Calculated properties

| crystal | space group | theory | remark | energy of mixing from HfO2 and ZrO2 in the P21/c structure [meV/atom] |
|---|---|---|---|---|
| Hf3ZrO8 | P1 | BEEF-vdW | - | 0.702 |
| HfZrO4 | Pc | DFT (LDA) | doubtful: it includes the strain energy of another functional's geometry | 0.951 |